Cd4ZnSe2S2Te (space group C2, No. 5) by SCAN0 → calculated band gap 2.1 eV
Ta3W5 (space group P4/mmm) by HISS → calculated band gap 0.0 eV
Y4ZnGa3(010) slab (space group Imm2, No. 44), 6.4 Å film by PBEsol → calculated band gap 0.0 eV
Ba6NO3F2 (space group C2/m, No. 12) by HSE06 → calculated band gap 0.0 eV